| Crystal | System | Method | Remark | Reaction energy (from the separated reactants to the separated products) [eV] |
|---|---|---|---|---|
| monolayer-H-covered 4H-SiC(000-1), one H per top-layer C atom | etch step (*Si)3CH + Cl(g) → (*Si)3C• + HCl(g) (Cl• taking H), cell area 0.98 nm² | HSE06-D3(BJ)//r2SCAN+rVV10 with a CCSD(T) cluster correction | not checked against measurements; on the hexagonally stacked one of this polytype's two terraces; without the halogen atom's spin-orbit coupling | 0.02 |